First-principles data

With DD-RSH-CAM, we obtain for neutral interstitial germanium in Ba2GeO2Te2 (No. 11) (simulation box of 28 atoms) (remark: doubtful) a calculated widest gap in the density of states around EF of 0.729 eV.